Calculated properties

HSE06 hybrid DFT gives a fluorine–hydrogen defect pair (F_O–H_i) in α-aluminium oxide (charge +1, spin 1/2, about C1 symmetry, nucleus: O with 4 Al at 1.86 to 2.00 Å and 1 H at 2.00 Å, 2.0 Å from the atom with the most spin) (remark: this charge is never the stable one) a net p spin on the atom (in its PAW sphere) of 0.055 electrons.